First-principles data

silicon, substitutional W impurity (W(Si)), spin magnetic moments of 2 and 1 μB in charge states 0 and -1, respectively by DD-r2SCAN (remark: such values missed their lab check) => vertical photoionization energy (electron release from charge -1) 0.11 eV, vertical emission energy if radiative (hole capture at charge -1) 1.03 eV, vertical photoionization energy (hole release from charge 0) 1.14 eV